Computed values

- aqueous [MoO3(C2H4NO2)(C2H5NO2)]⁻, distorted octahedral, singlet, ligand bound by 1 amine N and 2 carboxyl O, protonated at amine N; ligand, in any protonation state: glycinate: ωB97M-V/SMD//B3LYP-D4 with no outer waters lowest Wiberg bond order from Mo to the ligand's carboxyl O 0.17, highest Wiberg bond order from Mo to the ligand's carboxyl O 0.32, Wiberg bond order from Mo to the ligand's amine N 0.27, lowest Wiberg bond order from Mo to oxo 1.37, highest Wiberg bond order from Mo to oxo 1.58
- aqueous [MoO2(C3H3O4)(OH)(H2O)], distorted octahedral, singlet, ligand bound by 2 carboxyl O, protonated at carboxyl O; ligand, in any protonation state: malonate: ωB97M-V/SMD//B3LYP-D4 with no outer waters lowest Wiberg bond order from Mo to the ligand's carboxyl O 0.22, highest Wiberg bond order from Mo to the ligand's carboxyl O 0.38, lowest Wiberg bond order from Mo to oxo 1.75, highest Wiberg bond order from Mo to oxo 1.80, Wiberg bond order from Mo to hydroxide 0.84, Wiberg bond order from Mo to water 0.18